First-principles data

[r²SCAN] NiTi2O5 (Cmcm), (100) surface: surface energy = 0.9 J/m²